First-principles data

At the rVV10 level, C22H15I2O6P (P1) shows a lowest optical phonon at the zone centre (negative if imaginary) of 28.50 cm⁻¹.
According to SevenNet-l3i5 (machine-learned potential), AuIO₂Sr₂ (R3̄m) has a lowest optical phonon at the zone centre (negative if imaginary) of 43.96 cm⁻¹.
According to rev-vdW-DF2, AlAuSe₂ (R3̄m) has a lowest optical phonon at the zone centre (negative if imaginary) of 55.05 cm⁻¹.
According to PET-MAD-S 1.6 (machine-learned potential), Cu₂PbS₄Zn (Ama2) has a lowest optical phonon at the zone centre (negative if imaginary) of 35.80 cm⁻¹.
At the DFT-LDA level, a sheet of ZrSiTe (+3% uniaxial strain along a shortest lattice vector) shows a lowest optical phonon at the zone centre (negative if imaginary) of 65.39 cm⁻¹.
According to PET-OMat-S (machine-learned potential), B₄Cr₂InNb (Pmmm) has a lowest optical phonon at the zone centre (negative if imaginary) of 83.73 cm⁻¹.
According to PET-MAD-S 1.6 (machine-learned potential), C₂PtV₅ (Immm) has a lowest optical phonon at the zone centre (negative if imaginary) of 107.3 cm⁻¹.
At the DFT (PBEsol) level, Br₂Cl₂MgNa₂ (I4/mmm) shows a lowest optical phonon at the zone centre (negative if imaginary) of -56.88 cm⁻¹, a mean electronic relative permittivity of 2.913, a long-wavelength refractive index (mean over directions) of 1.707 and a birefringence (extraordinary less ordinary index) of 0.015.
According to PET-MAD-S 1.6 (machine-learned potential), Cs3Au2Cl3IBr (I-4m2) has a lowest optical phonon at the zone centre (negative if imaginary) of -47.47 cm⁻¹.
According to MACE-MPA-0 (machine-learned potential), SnMn2F6 (P-31m) has a lowest optical phonon at the zone centre (negative if imaginary) of 88.87 cm⁻¹.
According to SevenNet-0 (machine-learned potential), CaPbSSe (P4mm) has a lowest optical phonon at the zone centre (negative if imaginary) of 31.00 cm⁻¹.
According to r2SCAN+rVV10, C₁₀H₂₄N₂NiO₆ (C2) has a lowest optical phonon at the zone centre (negative if imaginary) of -40.54 cm⁻¹.